AlSiTe3 (#12) | r²SCAN+SOC (remark: doubtful: it includes the strain energy of another functional's geometry) | formation energy: -0.32 eV per atom
CsRbSe (#216) | rSCAN | formation energy: -1.21 eV per atom
LaAlSi (#109) | optB88-vdW (remark: doubtful: it includes the strain energy of another functional's geometry) | formation energy: -0.69 eV per atom
NaBaNb2O6 (P4/mmm) | r²SCAN | formation energy: -2.93 eV per atom
Ta6Cd3Ag (#38) | r²SCAN+SOC | formation energy: 0.17 eV per atom
In2AsBi (#122) | PET-MAD-S 1.6 (machine-learned potential) | formation energy: -0.21 eV per atom
CaSc2Rh3 (#123) | optB88-vdW (remark: doubtful: it includes the strain energy of another functional's geometry) | formation energy: -0.88 eV per atom
YSc2AlN4 (#160) | TM | formation energy: -1.68 eV per atom
Ti4TaCo3 (P4/mmm) | PBEsol | formation energy: -0.30 eV per atom
Ge3SSeTe (#8) | PBEsol | formation energy: -0.19 eV per atom
NaLiO (#216) | r²SCAN | formation energy: -1.53 eV per atom
La2PtPb3 (#44) | TM (remark: doubtful: it includes the strain energy of another functional's geometry) | formation energy: -0.46 eV per atom
ordered In0.75Al0.25As0.5Sb0.5 (#156) | TPSS (remark: doubtful: it includes the strain energy of another functional's geometry) | formation energy: -0.13 eV per atom
AgSi (P21/m) | r²SCAN | formation energy: 0.34 eV per atom
Hf3NbC2N2 (#65) | HSE06 (remark: doubtful: it includes the strain energy of another functional's geometry) | formation energy: -1.31 eV per atom
Sc4Al3N7 (#160) | r²SCAN | formation energy: -1.79 eV per atom